Hf2SnV2Se10 (#164); PBEsol+SOC; net magnetization: 0.15 μ_B/atom
NiLi2Mn2O6 (#146); B1WC; net magnetization: 0.18 μ_B/atom
NbFe4Rh (#216), spins up-up-down-down; WC; net magnetization: 0.00 μ_B/atom
IrCr2SbO8 (#65), +1.5% uniaxial strain along [001]; PBEsol; net magnetization: 0.33 μ_B/atom
Ru5NiCu4 (#156); v2-sregTM; net magnetization: 0.12 μ_B/atom
Ti3Co4 (I4/mmm); AM05; net magnetization: 0.62 μ_B/atom
PdRuF6 (#149); r2SCAN; net magnetization: 0.00 μ_B/atom
PtFeGe2O6 (#65); r2SCAN; net magnetization: 0.00 μ_B/atom